{"formula": "Cr + Sn system (two neutral atoms in free space)", "case": "lowest state found, referenced to the free atoms", "xc": "scalar-relativistic ωB97M-V", "remark": "not checked against measurements", "interaction potential at an internuclear distance of 2.2 Å [eV]": -0.197, "interaction potential at an internuclear distance of 2.4 Å [eV]": -1.015}
{"formula": "reaction MoH2Cp2* → MoH2(Cp)* + (Cp)* on Si-terminated tetragonal MoSi2(112)", "xc": "r2SCAN+rVV10//rev-vdW-DF2", "remark": "this method puts whole depositions too far uphill; the surface itself rearranges", "ΔE of reaction with adsorbates at infinite separation [eV]": -1.49}
{"formula": "dissociation of CNH* into NH* and C* on Si-terminated RhSi(011) (MnP structure, lattice parameters b < a < c)", "xc": "harmonic transition-state theory on r2SCAN+rVV10//rev-vdW-DF2", "remark": "the same calculation in rev-vdW-DF2 missed its lab check on barriers; the barrier may be too low, as DFT didn't follow the whole path", "log10 of the forward rate coefficient in s⁻¹ at 200 °C": -12.6, "log10 of the forward rate coefficient in s⁻¹ at 300 °C": -8.1, "log10 of the forward rate coefficient in s⁻¹ at 400 °C": -4.9, "log₁₀(k_−1/s⁻¹), reverse step, per site with θ = 1 for each reacting adsorbate, T = 300 °C": 2.2}
{"formula": "H2 adsorbed on N/Ti-terminated TiN(100)", "xc": "detailed balance with unit sticking on r2SCAN+rVV10//rev-vdW-DF2", "remark": "the same calculation in rev-vdW-DF2 missed its lab check on binding energies", "log10 k_des (s⁻¹) at 200 °C": 12.6, "log10 k_des (s⁻¹) at 300 °C": 12.7, "log10 k_des (s⁻¹) at 400 °C": 12.8}
{"formula": "Ge", "case": "substitutional Ga dopant (Ga_Ge), -1 charge state, excluding phonon scattering by free carriers", "xc": "PBEsol (partly with r2SCAN force constants) + T-matrix and Boltzmann transport", "remark": "the same calculation in r2SCAN missed its lab check on dopants that give free carriers; the host's gap nearly or wholly closes in this functional", "phonon thermal conductivity at 300 K and a defect density of 1 × 10¹⁷ cm⁻³ [W/(m·K)]": 49.9, "lattice thermal conductivity at 300 K for a defect concentration of 1 × 10¹⁸ cm⁻³ [W/(m·K)]": 49.9, "lattice thermal conductivity at 300 K for a defect concentration of 1 × 10¹⁹ cm⁻³ [W/(m·K)]": 49.6, "κ_ph (T = 300 K, N_def = 1 × 10²⁰ cm⁻³) [W/(m·K)]": 46.9, "lattice thermal conductivity at 300 K for a defect concentration of 1 × 10²¹ cm⁻³ [W/(m·K)]": 35.8}
{"formula": "Si adatom on Si-terminated fluorite NiSi2(311)", "case": "unreconstructed surface, lowest-energy termination", "xc": "DFT (r2SCAN)", "remark": "not checked against measurements; a lower path may exist; this ideal face wouldn't be stable in equilibrium", "Vineyard frequency prefactor, [0-11] crossing hop [THz]": 11, "magnitude of the imaginary mode frequency at the saddle point for the hop across [0-11] [THz]": 3.0}
{"formula": "quartz (SiO2)", "sg": "#154", "case": "substitutional Te on the O site (Te_O), most stable configuration of each charge state", "xc": "hybrid DFT (HSE06)", "remark": "the supercell may bias an open shell's anisotropy; not checked against measurements", "shift of the defect formation energy on -1.5% hydrostatic volume change, q = +1, Fermi level pinned at the valence band maximum [meV]": 108, "shift of the defect formation energy on +1.5% hydrostatic volume change, q = +1, Fermi level pinned at the valence band maximum [meV]": -94, "formation enthalpy change of the defect in charge state +1 with -2% equibiaxial strain in the (001) plane, Fermi energy at the valence-band edge [meV]": 283, "formation enthalpy change of the defect in charge state +1 with +2% equibiaxial strain in the (001) plane, Fermi energy at the valence-band edge [meV]": -207, "change in defect formation energy at -1% strain under uniaxial stress along [100] for charge state +1, most favorable orientation, Fermi level at the VBM [meV]": 39, "change in defect formation energy at +1% strain under uniaxial stress along [100] for charge state +1, most favorable orientation, Fermi level at the VBM [meV]": -98}
{"formula": "Zn(C2H5)(hfac) adsorbed on Cu(111)", "case": "hfac: hexafluoroacetylacetonate", "xc": "RPBE//rev-vdW-DF2", "remark": "the same calculation in rev-vdW-DF2 missed its lab check", "adsorption energy, with more negative values meaning stronger binding [eV]": 0.45, "formation energy E_f with respect to solid zinc and gaseous CH4, H2O, HF and H2 [eV]": 13.30}